Calculated properties

## amorphous SiO2 with 4.1 OH per nm², reaction [C5H9O2]* + Ru(tmm)(CO)3 → [C5H9O2]Ru(tmm)(CO)2* + CO (Ru(tmm)(CO)3 = tricarbonyl(trimethylenemethane)ruthenium) at a full inhibitor layer of pivalic acid (bound by tBuCOOH + OH* → C5H9O2* + H2O; 2.8 per nm²), less one molecule per cell,, 1.45 nm² cell, gas at 10 Pa
transition-state theory on ωB97M-V//r2SCAN+rVV10 results
remark: not checked against measurements; one patch of a glass that a learned potential made; the slab has a lower form; with estimated vibrations
Ea for desorption of the gaseous product (Arrhenius, 250 °C): 0.23 eV
log10 k_des (k_des in s⁻¹) for the gaseous product at 250 °C: 12.9